Calculated properties

With r²SCAN+rVV10, we obtain for the etch step (*O)3Si(OH) + H2O(g) + H2O(g) → (*O)2Si(OH)2 + *OH + H2O(g) (H2O breaking the Si-O back bond, with a second H2O as the proton's relay) on amorphous SiO2 with 4.1 OH per nm² (at a site where one Si atom starts bonded to O at 1.59, O at 1.61, O at 1.64, O at 1.65 Å, 1.45 nm² cell) (remark: one patch of a glass that a learned potential made; one site of one small amorphous model; the surface is metastable, as it has a lower form) a zero-point correction to the activation barrier from the adsorbed state of -0.06 eV, a ZPE correction to E$_{TS}$ (referenced to separated reactants) of 0.13 eV, a zero-point contribution to E$_{coads}$ of both molecules before reaction of 0.19 eV and a ZPE correction to the reaction energy (separated reactants → separated products) of 0.05 eV.
With r²SCAN+rVV10, we obtain for the etch step (*Si)3SiH + MeOH(g) → (*Si)3Si(OCH3) + H2(g) (MeOH replacing H) on Si(111), with one H on each top Si atom (1.15 nm² cell) a zero-point correction to the activation barrier from the adsorbed state of -0.11 eV, a ZPE correction to E$_{TS}$ (referenced to separated reactants) of -0.08 eV, a ΔZPE_ads (before reaction) of 0.03 eV and a ZPE correction to the reaction energy (separated reactants → separated products) of -0.18 eV.
Calculations on the reaction Si2H6(g) → SiH3* + SiH3* (dissociative adsorption; SiH3 goes to the Si atom and SiH3 to the Ge atom) at the two atoms of one dimer (bare Si and bare Ge) on H-terminated Si$_{0.75}$Ge$_{0.25}$(001)-(2×1) apart from the reaction site, pseudomorphically strained to Si (−1.0%) (2.36 nm² supercell) with r²SCAN+rVV10 (remark: one random arrangement of the alloy) yield a zero-point energy correction to the activation energy from the adsorbed state of -0.06 eV, a zero-point vibrational energy (ZPVE) correction to the TS energy, relative to the separated reactants of -0.03 eV, a zero-point vibrational energy (ZPVE) correction to the adsorption energy of the reactant before it reacts of 0.03 eV and a change in the product's energy relative to the separated reactants on including ZPE of 0.04 eV.
Calculations on the reaction SiH4(g) → SiH3* + H* (dissociative adsorption) at the two atoms of one dimer (bare Ge and bare Ge) on clean Ge(001)-(2×1) surface (2.56 nm² supercell) with r²SCAN+rVV10 yield a zero-point energy correction to the activation energy from the adsorbed state of -0.05 eV, a zero-point vibrational energy (ZPVE) correction to the TS energy, relative to the separated reactants of -0.02 eV, a zero-point vibrational energy (ZPVE) correction to the adsorption energy of the reactant before it reacts of 0.03 eV and a change in the product's energy relative to the separated reactants on including ZPE of 0.04 eV.
With r²SCAN+rVV10, we obtain for the reaction B2H6(g) → BH3* + BH3(g) (dissociative adsorption) at the two atoms of one dimer (bare Ge and bare Ge) on Ge-monolayer-covered Si(001)-(2×1), H-terminated except at the reaction site (2.36 nm² supercell) (remark: the saddle covers only part of the step) a zero-point energy correction to the activation energy from the adsorbed state of -0.08 eV and a zero-point vibrational energy (ZPVE) correction to the TS energy, relative to the separated reactants of -0.05 eV.
Calculations on the reaction PH3(g) → PH2* + H* (dissociative adsorption; PH2 goes to the Si atom and H to the C atom) at two bonded surface atoms (bare Si and bare C) on otherwise H-covered 4H-SiC(11-20) (1.07 nm² cell) with r²SCAN+rVV10 yield a zero-point energy correction to the activation energy from the adsorbed state of -0.10 eV, a zero-point vibrational energy (ZPVE) correction to the TS energy, relative to the separated reactants of 0.00 eV, a zero-point vibrational energy (ZPVE) correction to the adsorption energy of the reactant before it reacts of 0.10 eV and a change in the product's energy relative to the separated reactants on including ZPE of 0.16 eV.